Formula	Space group	Method	Remark	ΔE_mix vs. Fm-3m CdO and Fm-3m ZnO [meV atom⁻¹]
ZnCdO2	P4/mmm	PBE+D3(BJ)	doubtful: it includes the strain energy of another functional's geometry	104.8